formula & symmetry & system & method & remark & result \\
\hline
InGa5N6 & Cm & - & LDA & - & volume 11.8 Å³/atom \\
CsNa3S2 & C2/m & - & GGA-PBEsol & - & static dielectric constant ε0 9.5 \\
Ti2CN & Pmmm & P4/mmm order & MACE-MPA-0 (machine-learned potential) & - & volume 9.8 Å³/atom \\
W2Cr & P-3m1 & - & MACE-MPA-0 (machine-learned potential) & - & E_f 0.43 eV per atom \\
Cu2InAlSe4 & P-3m1 & - & GLLB-SC & - & CBM effective mass 0.15 m_e \\
RhCoAl2 & P4/mmm & - & r²SCAN & - & lattice parameter a 2.920 angstrom; c-axis length 5.772 angstrom; density 7.279 g cm⁻³; average nearest-neighbour interatomic distance 2.497 angstrom \\
NaCoInF6 & P321 & - & r²SCAN & - & magnetic moment 0.33 μB per atom \\
zirconium diselenide (ZrSe2) & P-3m1 & - & GFN1-xTB (tight binding) & doubtful: it relaxed to a cell whose proportions differ from the given one's by over 8% & frequency of the lowest Γ-point optical mode (negative values denote imaginary frequencies) 127.0 1/cm \\
LiCuBr2 & - & sheet, +1% uniaxial strain in its plane, at right angles to a shortest lattice vector & HSE06+D3(BJ) & - & calculated bandgap 4.04 eV \\
CaF2-type nickel disilicide & - & - & PET-OMAD-S (machine-learned potential) & - & frequency of the lowest Γ-point optical mode (negative values denote imaginary frequencies) 312.6 1/cm \\
RuBr3 & P63/mcm & +2.4% biaxial strain in the (0001) plane, other dimensions held & optB88-vdW & - & near-Fermi-level density of states (DOS, window half-width ≈ 0.2 eV) 0.758 states/eV per atom \\
Mg2Cd3ZnTe6 & C222 & -0.5% uniaxial strain along [100] & r²SCAN & - & directionally averaged hole effective mass (harmonic mean) 0.311 m_e; total energy per atom referenced to zero strain 0.082 meV per atom; uniaxial stress (+ tensile, − compressive) -0.131 GPa \\
PbBi5 & P-62m & at 4.5 GPa & GGA-PBEsol & doubtful & near-Fermi-level density of states (DOS, window half-width ≈ 0.2 eV) 0.527 states/eV per atom \\
Li2Fe3B2 & Pbam & - & GGA-PBE & - & magnetic moment 0.50 μB per atom \\
NaBiO2 & C2/c & - & GGA-PBE & - & frequency of the lowest Γ-point optical mode (negative values denote imaginary frequencies) 70.72 1/cm \\
Li2PbSnTe4 & I-4 & - & PET-OMAD-S (machine-learned potential) & - & volume 35.3 Å³/atom \\